DFT-HSE06 run on Ge, Bi_Ge–v_Ge pair, at the measured lattice, charge 0, spin 1/2, about Cs symmetry, nucleus: Ge with 4 Ge at 2.45 to 2.48 Å, 2.48 Å from the atom with the most spin, mean of 2 alike (remark: probably depends on the cell's size; sensitive to the k-mesh; rough, as it's sensitive to the k-mesh; the isotropic part lacks core polarization) finished: principal ⁷³Ge hyperfine value (smallest in size) = -3.27 MHz, principal ⁷³Ge hyperfine value (middle in size) = -3.80 MHz, principal ⁷³Ge hyperfine value (largest in size) = -11.8 MHz
transition-state theory on r2SCAN+rVV10 with PBEsol's prefactor run on a single Ni adatom at a close-packed step of V(110) (remark: this method missed its lab check on barriers; the adatom is metastable, as it's lower once it enters or rearranges the surface) finished: rate per path of descending the step by a hop (25 °C) = 2.6e-11 s⁻¹, rate per path of descending the step by a hop (100 °C) = 1.1e-06 s⁻¹, rate per path of descending the step by a hop (250 °C) = 0.19 s⁻¹, rate per path of descending the step by a hop (400 °C) = 160 s⁻¹
RPBE//r2SCAN+rVV10 run on GaN(10-10) with NH2 singly capping each uppermost Ga and H singly capping each uppermost N, at an adsorbed HCl loading of 2.0 per nm², reaction HCl(g) → HCl(surface, split or whole), in-plane supercell area: 0.99 nm2 (remark: not checked against measurements) finished: mean reaction energy (from zero up to this coverage) = -1.11 eV, mean reaction energy (from 1.0 per nm² up to this coverage) = -1.21 eV
rev-vdW-DF2 with HSE06 band edges run on tetragonal BaTiO3, K_i center, μ_i = μ_i(pure element) for every species (remark: the perfect host is probably unstable at 0 K; a lower state may be missing; not checked against measurements) finished: formation energy with Fermi level in mid gap = 4.59 eV, most stable charge with Fermi level in mid gap = 1 e
r2SCAN+rVV10//rev-vdW-DF2 run on reaction MoH2Cp2* → MoHCp2* + H* on Mo(321) precovered with 1.8 (Cp) per nm², periodic surface cell of 1.67 square nanometres (remark: the same calculation in rev-vdW-DF2 missed its lab check on clean surfaces' barriers; any barrier to entering the layer is left out) finished: energy of the transition state relative to the gas-phase reactant = -3.79 eV
DFT-r2SCAN run on HfO2 [Pca2_1, #29], Ta_Hf–H_i pair, charge 0, C1 symmetry, local vibrational mode: the highest of 3, mainly a stretch of Ta-H finished: isotope shift of the harmonic wavenumber (D in place of the defect's H) = -530.3 cm-1, harmonic H/D wavenumber ratio (D in place of the defect's H) = 1.405
TASK run on O-site C with added F close to the a-Al2O3/a-InGaZnO4 interface, 1.2 angstroms inside the InGaZnO4 (amorphous) from interface 1 (remark: one site in one model; a metastable level in HSE06; the glass itself may hold the carrier; includes a wider rearrangement of the stack; its depth differs with its charge; the same calculation in HSE06 missed its lab check) finished: transition level above valence band of amorphous InGaZnO4 (0/-1) = 2.39 eV
rev-vdW-DF2 on r2SCAN+rVV10 geometries run on amorphous Si40C44H60 (SiC:H, [H] = 42 at.%), reaction Si-C + CH3OH → Si-OCH3 + H-C of one molecule with one Si-C bond, d(Si–C) = 1.89 Å, bond selected for a low-lying product, attacked Si 4-fold coordinated by C, leaving C bonded to 1 H and 3 Si, angles 84°, 113°, 116° to the bond (remark: the same calculation in r2SCAN+rVV10 missed its lab check on reaction energies; the glass is a bond-switching model) finished: reaction energy (from the free gas and the empty glass, negative if favourable) = -1.51 eV
r2SCAN+rVV10 run on B1 CaO with 8 substitutional Be on the Ca sublattice per 16-formula-unit supercell, space group P1, single quasi-random configuration, relaxed stress-free cell (remark: not checked against measurements; the rock-salt cell is probably only metastable; the rock-salt cell is partly reconstructed) finished: effective coordination number of Ca = 5.3, largest displacement of Ca from its ideal site = 1.10 Å, largest displacement of O from its ideal site = 1.25 Å
r2SCAN+rVV10 run on bare RuO2(110), etch step *Ru + *OH + HCl(g) → *Ru-Cl + H2O(g) (HCl turning OH into H2O; once the site has reacted with 1 HCl), 1.18 nm² cell (remark: not checked against measurements; r2SCAN+rVV10's magnetism here may be an artefact) finished: reaction energy (from the separated reactants to the separated products) = 0.91 eV, reaction energy (from the separated reactants to the separated products, at the best site found) = -0.17 eV, reaction energy (from the separated reactants to the adsorbed products, before desorption) = -1.57 eV
DFT-r2SCAN run on Y [P6_3/mmc, #194], (01-12) cleavage, bulk interplanar distance at the cut d = 1.42 Å (remark: not checked against measurements; a lower, probably false magnetic state was set aside) finished: relaxed work of separation (both faces together, in the 1×1 cell) = 2.16 J/m², rigid work of separation (both faces together, unrelaxed) = 2.28 J/m², peak traction (in rigid separation) = 8.89 GPa, opening at the peak traction = 1.00 Å, rigid work of separation per broken bond = 0.45 eV
DFT-r2SCAN run on NbSi2 [P6_222, #180], Co impurity, element-rich limits at μ_i = μ_i(pure element) or where a vacancy formation energy reaches zero, other compounds neglected (remark: this method missed its lab check) finished: equilibrium activation energy of diffusion by Si vacancies, from its most stable site (Nb-rich) = 2.20 eV, equilibrium activation energy of diffusion by Si vacancies, from its most stable site (Si-rich) = 3.52 eV
DFT-r2SCAN run on amorphous phase of In-Ga-Zn-O with 4:1:1 cation stoichiometry, In atom (bonded to 5 O; 2.77 Å from the defect) at an O vacancy (charge +2; the missing O was bonded to 2 In and 1 Ga; nearest metals In at 2.3 Å, Ga at 2.6 Å, In at 2.8 Å, Zn at 3.0 Å and In at 3.8 Å) (remark: not checked against measurements; a learned potential made the glass; without the cell's charged background, about 0.2 eV higher per unit of positive charge; with the core hole its sign may differ) finished: initial-state In 1s binding-energy shift (relative to its element's mean in the defect-free film) = 0.08 eV, initial-state In 1s binding-energy shift (relative to the same atom without the defect) = 0.44 eV
r2SCAN on HSE06 geometries run on α-Al2O3 [R-3c], Cl on O's site next to Zr on Al's site, charge +1, spin 1/2, about C1 symmetry, nucleus: Al with 6 O at 1.80 to 1.99 Å, 3.18 Å from the atom with the most spin (remark: the isotropic part lacks core polarization) finished: isotropic ²⁷Al hyperfine coupling a = 14.8 MHz, axial ²⁷Al hyperfine coupling b (A∥ = a + 2b) = 0.79 MHz
LAK on r2SCAN geometries run on amorphous indium-zinc oxide (1:2 In:Zn), O atom (bonded to 1 In and 3 Zn; 2.93 Å from the defect) at an O vacancy holding one H (charge +1; as H on metal; the missing O was bonded to 2 In and 1 Zn; nearest metals Zn at 1.8 Å, In at 2.0 Å, In at 2.3 Å, In at 3.2 Å and Zn at 3.5 Å) (remark: such values missed their lab check; a learned potential made the glass; the sign means little, as η is near 1) finished: quadrupole coupling C_Q of ¹⁷O = -2.17 MHz
r2SCAN+rVV10//rev-vdW-DF2 run on reaction WO2Cl2(g) + 3/8 (CH3)2NNH2(g) → W(s) + 3/4 CO2(g) + 3/8 N2(g) + 2 HCl(g) + 1/2 H2O(g) (remark: this method missed its lab check, putting depositions too far uphill) finished: electronic reaction energy = 1.64 eV, reaction free energy with each gas at 1 bar (200 °C) = 0.04 eV, reaction free energy with each gas at 1 bar (300 °C) = -0.25 eV, reaction free energy with each gas at 1 bar (400 °C) = -0.54 eV
DFT-HSE06 run on 4H-SiC [P63mc], F on C's site next to Ti on Si's site, in its lowest form at each charge (remark: not checked against measurements) finished: transition level above the valence band top at a hydrostatic volume change of -1.5% (+3/+1) = 1.027 eV, transition level above the valence band top at a hydrostatic volume change of +1.5% (+3/+1) = 1.042 eV, transition level above the valence band top at -2% biaxial strain in the (001) plane (+3/+1) = 0.879 eV, transition level above the valence band top at +2% biaxial strain in the (001) plane (+3/+1) = 1.020 eV, transition level above the valence band top at -1% strain under uniaxial stress along [100] in the most favourable orientation (+3/+1) = 0.946 eV, transition level above the valence band top at +1% strain under uniaxial stress along [100] in the most favourable orientation (+3/+1) = 1.010 eV
DFT-r2SCAN run on amorphous In-Ga oxide (In:Ga = 1:5), O atom (bonded to 1 In and 3 Ga; to 3 Ga without the defect; 2.57 Å from the defect) at interstitial H (charge -1; as H on metal; nearest metals Ga at 1.7 Å, Ga at 1.8 Å, Ga at 2.7 Å, Ga at 3.2 Å and Ga at 3.2 Å) (remark: not checked against measurements; a learned potential made the glass; usually not the lowest form at this charge; without the cell's charged background, about 0.2 eV higher per unit of positive charge; with the core hole its sign may differ) finished: initial-state O 1s binding-energy shift (relative to its element's mean in the defect-free film) = 0.68 eV, initial-state O 1s binding-energy shift (relative to the same atom without the defect) = 0.10 eV
r2SCAN+rVV10//rev-vdW-DF2 run on cleavage of C2H5* into C2H4* and H* on Al/Cu-terminated η2-CuAl(001) (setting with b shortest and a longest) (remark: the same calculation in rev-vdW-DF2 missed its lab check) finished: activation barrier from the adsorbed reactant = 1.39 eV
HSE06 ΔSCF on r2SCAN+rVV10 geometries run on clean β-Si3N4(0001) surface, C atom (bonded to 3 H and C) of intact adsorbed Pt(MeCp)Me3, adsorbed at an areal density of 0.67/nm² (remark: not checked against measurements; the surface is metastable, as it has a lower form; partly dissociated, with a bond stretched by over 18%; at best metastable, as a reacted form is lower) finished: core-level C 1s binding-energy shift (relative to C bonded to 3 H and C in gaseous Pt(MeCp)Me3) = 0.36 eV
DFT-HSE06 run on GaP, Mo_Ga center, total spin moment of 2 μB in the +1 charge state and 1 μB in the 0 charge state finished: transition level above valence band (+1/0) = 0.93 eV, transition level below conduction band (+1/0) = 1.33 eV
rev-vdW-DF2//r2SCAN+rVV10 run on pristine wurtzite ZnO(10-10), reaction ZnEt* → Zn* + Et* (further dissociation; following ZnEt2 → ZnEt* + Et*; the grafted Zn is bonded to one O of the surface), 1.34 nm² simulation cell (remark: not checked against measurements) finished: reaction energy = 1.98 eV, reaction energy (to the product, at the best site found) = 1.35 eV
r2SCAN-D4//ωB97X-D3(BJ) run on gas-phase abstraction by OH from the ruthenium complex Ru(cymene)(chd), yielding Ru(cyclo[C(CH(CH2)(CH3))CHCHC(CH3)CHCH])(chd) and H2O, chd: 1,3-cyclohexadiene, cymene: p-cymene (remark: the same calculation in ωB97M-V missed its lab check on activation energies) finished: activation enthalpy at 298 K (from separated reactants, doublet path) = -31.0 kJ/mol
r2SCAN on HSE06 geometries run on hexagonal La2O3 [P-3m1, #164], N_O–Zr_La pair, charge +1, spin 1/2, on the O site with 6 La at a mean 2.73 Å, about C1 symmetry, nucleus: La with 6 O at 2.35 to 2.72 Å and 1 N at 2.76 Å, 2.76 Å from the atom with the most spin (remark: this charge is never the stable one) finished: net spin on the atom (in its Voronoi cell) = -0.003 electrons
r2SCAN+rVV10 run on polar orthorhombic (Pca21) HfO2 with Ce on 6.25% of the cation sites, on a (001) polar-phase template at +1% epitaxial strain, in its own energetically favored orientation, one Hf30Ce2O64 quasirandom configuration finished: mean Bader charge of Ce = 2.41 e, mean Bader charge of Hf = 2.73 e, mean Bader charge of O = -1.36 e
DFT-PBEsol run on ZrO2, tetragonal, S.G. P42/nmc, cation sites 3.12% Si and 3.12% Sn, fully relaxed, single Zr30SiSnO64 SQS (remark: not checked against measurements) finished: shortest edge of the pseudocubic cell = 5.063 Å, middle edge of the pseudocubic cell = 5.065 Å, longest edge of the pseudocubic cell = 5.182 Å
r2SCAN+rVV10 run on one Zr atom on a substrate-free 1H-MoTe2 single layer with an isolated Te vacancy in the upper atomic plane of Te, initial adsorption site, atom arriving from below finished: Bader charge of Zr = 1.12 e, Hirshfeld moment of Zr = 1.64 μB, net spin moment = 4 μB, shortest Zr-Te distance = 2.78 Å, shortest Zr-Mo distance = 3.43 Å
DFT-r2SCAN run on amorphous In-Ga oxide (In:Ga = 3:1), O atom (bonded to 2 In and 2 Ga; 2.52 Å from the defect) at an O vacancy holding one H (charge +1; as H on metal; the missing O was bonded to 3 In and 1 Ga; nearest metals In at 2.1 Å, Ga at 2.2 Å, In at 2.2 Å, In at 2.5 Å and In at 3.4 Å) (remark: not checked against measurements; a learned potential made the glass; without the cell's charged background, about 0.2 eV higher per unit of positive charge; with the core hole its sign may differ) finished: initial-state O 1s binding-energy shift (relative to its element's mean in the defect-free film) = 0.37 eV, initial-state O 1s binding-energy shift (relative to the same atom without the defect) = 0.45 eV
PBEsol ΔSCF on HSE06 geometries run on Al0.25Ga0.75N capped with Si3N4 on its polar surfaces, N atom (bonded to 2 Si at 1.72 to 1.77 Å and 1 Ga at 1.96 Å; 0.0 Å from the defect's centre; 1.3 Å into the amorphous Si3N4 from the interface at the metal face (0001) of Al0.25Ga0.75N) at an N dangling bond (backed by two Si and one Ga) (charge -1; 1.3 Å into the amorphous Si3N4 from the interface at the metal face (0001) of Al0.25Ga0.75N) in a stack (remark: atoms' shifts narrowly missed their lab check; one small model of the interface) finished: core-level N 1s binding-energy shift (relative to the same atom without the defect) = -1.93 eV, initial-state part of the N 1s shift (relative to the same atom without the defect) = -1.72 eV, final-state (screening) part of the N 1s shift (relative to the same atom without the defect) = -0.21 eV
DFT-r2SCAN run on amorphous indium-gallium oxide (1:2 In:Ga), Ga atom (with a share of the trapped electrons; neighbours O at 1.86, 1.91 and 2.28 Å; H at 1.79 Å; nearest metal Ga at 2.47 Å; 1.38 Å from the defect) at an O vacancy holding one H (charge -1; as H on metal; the missing O was bonded to 2 Ga; nearest metals Ga at 1.4 Å, Ga at 1.7 Å, Ga at 2.6 Å, In at 2.9 Å and In at 3.5 Å) (remark: a learned potential made the glass; metals trap two of the electrons, and in HSE06 such forms are almost never as stable as charge +1) finished: gain of s electrons in the atom's sphere (relative to the same atom without the defect) = 0.06
PBEsol on r2SCAN geometries run on TiTaN2 [I4_1/amd, #141], diffusion of interstitial iron, alloy with an ordered atomic arrangement (remark: not checked against measurements) finished: migration barrier (along [010]) = 0.64 eV, migration barrier (in all three dimensions) = 0.64 eV, solution energy at the highest saddle (against bulk Fe) = 6.34 eV
DFT-PBEsol run on Re [P63/mmc], in tension along [2-1-10], other stresses relaxed (remark: not checked against measurements; in r2SCAN the structure is unstable, or nearly so, even before it's strained; the structure may change to another form before the highest stress; earlier instabilities weren't tested) finished: engineering tensile strain at the peak stress = 14 %